DFT results

formula, space group, method, remark, result
CoAg, P4/nmm, r2SCAN, doubtful: it relaxed to a cell whose proportions differ from the given one's by over 8%, density of states within about 0.2 eV of the Fermi level 0.633 states/eV per atom; mean Fermi velocity 4.340 10⁵ m/s; spin polarisation near the Fermi level -59.18 %; shear modulus (Hill average) 41.54 GPa; Young's modulus (Hill average) 112.5 GPa; elastic constant C11 176.0 GPa
Ta2MnRu3, P4/mmm, AM05+SOC, -, "density of states within about 0.2 eV of the Fermi level 0.522 states/eV per atom; largest spin moment on one atom 3.551 μB; largest orbital moment on one atom, in size 0.027 μB"
Sc2AuGa3, P3m1, r2SCAN, -, density of states within about 0.2 eV of the Fermi level 0.228 states/eV per atom
Co5Fe2, C2/m, PBEsol, -, density of states within about 0.2 eV of the Fermi level 1.018 states/eV per atom; spin polarisation near the Fermi level -54.25 %; largest spin moment on one atom 2.471 μB